{"compound": "Sr4Ir2Cd3In", "space_group": "Cm, no. 8", "method": "DFT (r2SCAN)", "average distance from Cd to its 2 nearest neighbors [Å]": 2.810, "average distance from In to its 2 nearest neighbors [Å]": 2.710}